Calculated properties

| compound | space group | case | method | remark | result |
|---|---|---|---|---|---|
| CdHgSSe | P3m1 | - | TPSS | - | atomic volume 28 Å^3/atom |
| VPdGa | P6_3/mmc | - | r2SCAN | not the ground state; doubtful | crystallographic density Dx 8.880 g/cc; average nearest-neighbor distance 2.538 Å; lattice constant a 4.343 Å; unit-cell parameter c 5.199 Å; mean distance between the palladium site and the 11 closest atoms 2.697 Å |
| ZrRuFeSn | F-43m | lattice parameters set to ZrRuFeGe values | HSE06 | - | theoretical minimum direct energy gap 1.317 eV; maximum spin magnetic moment on a single atom 0.000 Bohr magnetons |
| ZrTaS2Te2 | P3m1 | -3.6% uniaxial strain along [1-100] | rev-vdW-DF2 | - | atomic volume 24 Å^3/atom |
| IrPdSi2 | Pmc2_1 | - | r2SCAN | - | E_f -0.7 eV atom⁻¹ |
| ordered SnS0.4Se0.6 | I4/mmm | - | LDA | doubtful: it includes the strain energy of another functional's geometry | E_f -0.5 eV atom⁻¹ |
| ZrSn3TeS7 | Pm | - | rev-vdW-DF2 | - | E_f -0.7 eV atom⁻¹ |
| Ga13P2 | R-3m | - | PET-MAD-S 1.6 (machine-learned potential) | - | G_VRH 23.19 GPa; E_VRH 60.52 GPa; elastic constant C11 91.66 GPa; elastic constant C12 38.48 GPa; elastic constant C13 27.82 GPa; elastic constant C33 93.70 GPa |